Calculated properties

- YCuSe₂ (P3m1, no. 156), (112̄0) slab, thickness t = 8.1 Å: AM05 (remark: doubtful: it includes the strain energy of another functional's geometry) surface energy per unit area 0.60 J/m²
- Rh₅In₆ (Immm, no. 71), (001) slab, thickness t = 6.8 Å: r2SCAN meta-GGA surface energy per unit area 1.13 J/m²